Calculated properties

## HfO2(-111) (monoclinic, hydroxylated, 2.3 terminal OH nm⁻² + 2.3 bridging OH nm⁻²), F atom (bonded to Ti, and to Hf of the surface; one of 2 alike) of intact adsorbed TiF4, coverage 0.76 per nm²
HSE06 ΔSCF on r2SCAN+rVV10 geometries results
remark: not checked against measurements
core-level F 1s binding-energy shift (relative to F bonded to Ti in gaseous TiF4): -2.38 eV